Mg$_{4}$RhCu$_{3}$ (P4/mmm), Va$_{\mathrm{Cu}}^{×}$ (site 1 of 3), 32-atom supercell, elemental reference states by PBEsol -> formation energy 0.40 eV
MgHfPt$_{2}$Bi$_{2}$ (Fdd2), Hf$_{\mathrm{i}}^{×}$, 24-atom supercell, elemental reference states by HSE06 (remark: doubtful: it includes the strain energy of another functional's geometry) -> formation energy 2.79 eV
BaSrSi (Pnma), Sr$_{\mathrm{Ba}}^{×}$, 24-atom supercell, elemental reference states by PBEsol -> formation energy 0.03 eV
ZrSn$_{4}$S$_{4}$Se$_{6}$ (P3m1), Va$_{\mathrm{S}}^{×}$ (site 3 of 4), 45-atom supercell, elemental reference states by r²SCAN+D3(BJ) -> formation energy 1.76 eV
Ta3W2Mo (Pm), neutral Ta vacancy (next to 5 Ta and 3 W), 36-atom cell, from the pure elements by MS0 (remark: doubtful: it includes the strain energy of another functional's geometry) -> formation energy 3.98 eV
AuBiO$_{2}$ (C2/m), Va$_{\mathrm{Bi}}^{×}$, 32-atom supercell, elemental reference states by r²SCAN+D3(BJ)-ATM (remark: doubtful: it includes the strain energy of another functional's geometry) -> formation energy 4.60 eV
ordered PbS$_{0.625}$Se$_{0.375}$ (Pmm2), Va$_{\mathrm{Pb}}^{×}$ (site 2 of 8), 32-atom supercell, elemental reference states by PBEsol -> formation energy 2.24 eV
ZnPVO$_{5}$ (C2/c), P$_{\mathrm{V}}^{×}$, 32-atom supercell, elemental reference states by HSE06 (remark: doubtful: the cell's symmetry or starting geometry may have kept it from a lower structure) -> formation energy 6.93 eV